r2SCAN+rVV10 run on tetragonal HfO2:Y,V (P42/nmc, 3.12% Y and 3.12% V relative to all cations), stress-free, one quasi-random Hf30YVO64 cell (remark: the tetragonal cell is distorted, and is tetragonal only on average) finished: V per cation = 33.32 Å^3
r2SCAN+rVV10 run on wurtzite GaN with Mg on 25% of the cation sites and W on 8.33% of the cation sites, stress-free, one quasi-random Ga32Mg12W4N48 cell, uniform polarization reversal through the layered hexagonal structure finished: volume per cation at the transition state = 22.83 Å^3, (c/a)_TS = 1.340, theoretical band gap E_g (at the transition state) = 0.32 eV